We ran HSE06 hybrid DFT on Cu_Ga near the a-Al2O3/a-InGa3Zn2O8 interface (0.4 Å into the amorphous InGa3Zn2O8 from interface 1, at a site bonded to 4 O) (remark: one site in one model; a metastable level; includes rebonding) and found that its vertical level above valence band of amorphous InGa3Zn2O8 (charge 0 to -1) is 2.62 eV, its relaxation energy after the vertical transition (charge 0 to -1) is 1.33 eV, its vertical level above valence band of amorphous InGa3Zn2O8 (charge -1 to 0) is 0.33 eV, its relaxation energy after the vertical transition (charge -1 to 0) is 0.96 eV and its mass-weighted displacement ΔQ between the charge states (0/-1) is 4.2 amu^½ Å.